| Formula | Space group | System | Functional | Remark | Result |
|---|---|---|---|---|---|
| stibnite Sb2S3 | Pnma | interstitial Al, with the pure elements as reservoirs | r2SCAN+rVV10 with HSE06 band edges | a lower state may be missing; not checked against measurements | defect formation energy with EF halfway between the VBM and CBM -1.41 eV; equilibrium charge state for a mid-gap Fermi level 3 e |
| ordered In0.5Al0.5P | P-4m2 | Si substituting for Al, using elemental reference phases for the atomic chemical potentials | HSE | not checked against measurements | defect formation energy with EF halfway between the VBM and CBM 1.40 eV; equilibrium charge state for a mid-gap Fermi level 1 e; defect formation energy of the +1 charge state for EF at the valence band edge 0.27 eV |
| ordered In0.25Al0.75As | P-43m | H interstitial defect, ordered alloy, elemental reference states for all atomic chemical potentials | r2SCAN with HSE06 band edges | a lower state may be missing; not checked against measurements | defect formation energy with EF halfway between the VBM and CBM 1.29 eV; equilibrium charge state for a mid-gap Fermi level -1 e |
| ordered Ga0.5Al0.5Sb | P-4m2 | Gd substituting for Al, ordered alloy, elemental reference states for all atomic chemical potentials | r2SCAN+rVV10 with HSE06 band edges | the guest's 4f shell is frozen; not checked against measurements | defect formation energy with EF halfway between the VBM and CBM 0.13 eV; equilibrium charge state for a mid-gap Fermi level 0.00 e |
| ordered Mg0.5Zn0.5Se | P-4m2 | Hf substituting for Zn, ordered alloy, elemental reference states for all atomic chemical potentials | r2SCAN+rVV10 with HSE06 band edges | not checked against measurements | defect formation energy with EF halfway between the VBM and CBM -0.12 eV; equilibrium charge state for a mid-gap Fermi level 2 e |
| ordered Ga0.875Al0.125As | F-43m | P interstitial defect, ordered alloy, elemental reference states for all atomic chemical potentials | HSE | a lower state may be missing; not checked against measurements | defect formation energy with EF halfway between the VBM and CBM 3.38 eV; equilibrium charge state for a mid-gap Fermi level 1 e; defect formation energy of the +1 charge state for EF at the valence band edge 2.64 eV; defect formation energy of the 0 charge state for EF at the valence band edge 3.45 eV; defect formation energy of the -1 charge state for EF at the valence band edge 4.32 eV |